Q: What does r2SCAN+rVV10 give for hexagonal Zr6VTe2 in P-62m?
A: The D(E) averaged from about 0.4 eV below to about 0.4 eV above E_F is 0.815 states/eV per atom.

Q: What does DFT-PBE give for monoclinic BiAs in C2/m?
A: The D(E) averaged from about 0.4 eV below to about 0.4 eV above E_F is 0.229 states/eV per atom.

Q: What does DFT (LDA) give for a germanium substitutional on arsenic (GeAs) (site 2 of 3) in monoclinic Ga4NAs3 in Cm (dopant: Ge, 16.7%)?
A: The D(E) averaged from about 0.4 eV below to about 0.4 eV above E_F is 0.152 states/eV per atom.

Task: estimate the DFT-PBEsol result for an aluminum substitutional on germanium (AlGe) in orthorhombic NbTi3Si2Ge2 in Pmmm (dopant: Al, 12.5%).
Answer: D(E) averaged from about 0.4 eV below to about 0.4 eV above E_F 0.618 states/eV per atom

Task: estimate the DFT (LDA) result for a neutral native nickel interstitial (Ni_i) in tetragonal LaNiSi in I4_1md (calculated in a cell of 30 atoms).
Answer: D(E) averaged from about 0.4 eV below to about 0.4 eV above E_F 0.686 states/eV per atom

Q: What does DFT-PBEsol give for a neutral molybdenum vacancy (VMo) in orthorhombic MoB4 in Immm (calculated in a cell of 40 atoms)?
A: The D(E) averaged from about 0.4 eV below to about 0.4 eV above E_F is 0.169 states/eV per atom.

Task: estimate the DFT (r2SCAN) result for rhombohedral HfTa4Nb2C7 in R3m.
Answer: D(E) averaged from about 0.4 eV below to about 0.4 eV above E_F 0.289 states/eV per atom

Q: What does DFT-PBEsol give for a neutral Au-on-Sb antisite (site 3 of 3) in Y2AuCuSb4 in P-4m2 (32-atom cell)?
A: The D(E) averaged from about 0.4 eV below to about 0.4 eV above E_F is 0.327 states/eV per atom.

Task: estimate the TPSS result for hexagonal Sc5Si3 in P6_3/mcm.
Answer: D(E) averaged from about 0.4 eV below to about 0.4 eV above E_F 0.657 states/eV per atom

Task: estimate the DFT-PBEsol result for neutral antisite copper on the niobium sublattice (CuNb) in orthorhombic NbRuCuAl in Pmmm (calculated in a cell of 32 atoms).
Answer: D(E) averaged from about 0.4 eV below to about 0.4 eV above E_F 0.513 states/eV per atom

Q: What does GFN1-xTB (tight binding) give for a neutral Se-on-S antisite (next to 3 Mo) in TiMoS2Se2 in P3m1 (24-atom cell) (remark: doubtful: it relaxed to a cell whose proportions differ from the given one's by over 8%)?
A: The D(E) averaged from about 0.4 eV below to about 0.4 eV above E_F is 0.557 states/eV per atom.

Q: What does BLYP give for a tantalum substitutional on tungsten (TaW) in tetragonal W2Mo in I4/mmm (1 of 18 replaced)?
A: The D(E) averaged from about 0.4 eV below to about 0.4 eV above E_F is 0.550 states/eV per atom.

Q: What does DFT (LDA) give for alpha-NiS in P63/mmc?
A: The D(E) averaged from about 0.4 eV below to about 0.4 eV above E_F is 0.671 states/eV per atom.

Task: estimate the optB88-vdW result for neutral antisite tungsten on the molybdenum sublattice (WMo) (site 1 of 2) in orthorhombic WMo4C5 in Amm2 (calculated in a cell of 30 atoms).
Answer: D(E) averaged from about 0.4 eV below to about 0.4 eV above E_F 0.200 states/eV per atom

Task: estimate the WC result for orthorhombic NbAl in Cmmm.
Answer: D(E) averaged from about 0.4 eV below to about 0.4 eV above E_F 0.545 states/eV per atom

Q: What does DFT-PBEsol give for Cr substituting for W in WMoGe2Si2 in P4mm (1 in 4)?
A: The D(E) averaged from about 0.4 eV below to about 0.4 eV above E_F is 0.206 states/eV per atom.